Within DFT (PBEsol), BaPb₃ in Pm3̄m, cubic is found to have a mass per unit volume of 9.947 g/cm^3, an average nearest-neighbor distance of 3.551 Å, a unit-cell parameter a of 5.022 Å and a ⟨d⟩ from the Ba site to its 12 NNs of 3.551 Å. Experimentally, BaPb3 (Mg3In type, R-3m) has a density of 9.62 g/cm³ (single crystal, X-ray density, single-crystal X-ray diffraction).

Within DFT (r2SCAN), KCNTe in Pbcm is found to have a cell volume per atom of 25.9 A^3/atom.